[DFT (PBEsol)] orthorhombic Bi3 Nb4 Sb1 Zr4 (space group Amm2) (remark: doubtful: the cell and its end members may not have kept one structure): mixing enthalpy with respect to I4/mmm ZrNbSb and I4/mmm ZrNbBi = 4.61 meV/atom